At the GGA-PBEsol level, MgGeTi2O6 [R3] shows a density of 4.409 g/cm³, a mean distance to the nearest neighbour of 1.933 Å, a lattice constant a of 5.146 Å, a lattice constant c of 14.22 Å, a mean distance from Mg to its 6 nearest neighbours of 2.116 Å and a mean distance from Ge to its 6 nearest neighbours of 2.257 Å.

According to GGA-PBEsol, cubic Sr4SeS3 [Pm-3m, No. 221] has a density of 3.967 g/cm³, a mean distance to the nearest neighbour of 3.019 Å, a lattice constant a of 6.037 Å, a mean distance from Se to its 6 nearest neighbours of 3.019 Å and a mean distance from S to its 6 nearest neighbours of 3.019 Å.

According to LDA, monoclinic SnCN2H5IBr2 [Pm, No. 6] has a density of 3.514 g/cm³, a mean distance to the nearest neighbour of 1.588 Å, a lattice constant a of 5.807 Å, a lattice constant b of 5.934 Å, a lattice constant c of 6.194 Å and a β of the conventional cell of 94.06 °.

At the GGA-PBEsol level, tetragonal TaBaNO2 [P4/mmm, No. 123] shows a density of 8.806 g/cm³, a mean distance to the nearest neighbour of 2.216 Å, a lattice constant a of 4.089 Å, a lattice constant c of 4.107 Å and a mean distance from Ba to its 8 nearest neighbours of 2.895 Å.

According to GGA-PBEsol, tetragonal Al3Hf8Ge [P422, No. 89] has a density of 11.24 g/cm³, a mean distance to the nearest neighbour of 2.765 Å, a lattice constant a of 6.686 Å, a lattice constant c of 5.228 Å, a mean distance from Ge to its 10 nearest neighbours of 2.796 Å and a mean distance from Al to its 10 nearest neighbours of 2.810 Å.

According to r²SCAN, HfTaRu2O8 [C2/m] has a density of 8.351 g/cm³, a mean distance to the nearest neighbour of 2.004 Å, a lattice constant a of 9.307 Å, a lattice constant b of 6.340 Å, a lattice constant c of 4.648 Å and a β of the conventional cell of 90.20 °.

According to GGA-PBEsol, monoclinic Li4NaRb3O4 [Pm, No. 6] has a density of 3.266 g/cm³, a mean distance to the nearest neighbour of 2.150 Å, a lattice constant a of 6.213 Å, a lattice constant b of 3.459 Å, a lattice constant c of 8.783 Å and a β of the conventional cell of 91.79 °.

At the PBE+D3(BJ) level, trigonal Ga2ScLa3Te9 [P31m, No. 157] shows a density of 5.419 g/cm³, a mean distance to the nearest neighbour of 2.837 Å, a lattice constant a of 7.736 Å, a lattice constant c of 10.34 Å, a mean distance from Sc to its 4 nearest neighbours of 2.844 Å and a mean distance from Ga to its 4 nearest neighbours of 2.690 Å.